Simulation summary

[DFT (LDA)] VMoNbS6 in Cm, sheet, 1 layer: EA = 6.08 eV
[DFT-PBEsol] C7Ge5HfSi in #8: me* = 0.41 m₀
[PET-OMat-S (machine-learned potential)] Cu3Ni2Ru2(11-20) surface in #160, 3.9 Å slab: specific surface energy = 2.17 J/m²
[DFT-r2SCAN] Ba3NiO9Ru2 in #164 (remark: not the ground state): max. atomic spin moment ms = 1.730 μB
[DFT-r2SCAN] C5NbZr5 in #12, point defect Na_Zr (site 1 of 3), substitution level 1/15: lattice constant a = 10.43 angstrom, lattice constant b = 4.650 angstrom, unit-cell edge length c = 6.654 angstrom, ⟨dNN⟩ (dopant site, 4-fold coordination) = 2.442 angstrom, relative variation of the volume per atom = 0.344 %
[DFT-r2SCAN] CdCl2SSn in #63: theoretical Eg = 2.81 eV; vs experiment: CdCl2SSn (orthorhombic): band gap = 2.87 eV
[DFT-PBEsol] Fr3Sb in I4/mmm: Hill shear modulus = 4.74 GPa, Hill Young's modulus EH = 12.53 GPa, νH = 0.321, polycrystalline longitudinal elastic wave velocity vl = 1.643 km s⁻¹, shear sound speed (polycrystalline) = 0.843 km s⁻¹, θD from the mean sound velocity = 76.73 K
[optB86b-vdW] Cd3Mg2Te6Zn in #8: theoretical largest spacing between adjacent energy levels near the Fermi level = 1.102 eV, theoretical HOMO-LUMO gap = 1.102 eV